Calculated properties

Calculations on Ti2Rh [I4/mmm] with r²SCAN + Boltzmann transport (remark: this method missed its lab check) yield a phonon-limited resistivity at 373 K (along a) of 10.6 μΩ cm, a phonon-limited resistivity at 373 K (along c) of 20.8 μΩ cm and a phonon-limited resistivity at 373 K (averaged over directions) of 12.7 μΩ cm.
With optB88-vdW//rev-vdW-DF2, we obtain for Ni(CH3N(CH2)CH2CH(CH3)O)(dmap) adsorbed on Ni-terminated δ-Ni2Si(100) (axes b < a < c) (dmap: 1-dimethylamino-2-propoxide) (remark: the same calculation in rev-vdW-DF2 missed its lab check) a formation energy (against Ni(s), CH4(g), NH3(g), H2O(g) and H2(g)) of 6.69 eV.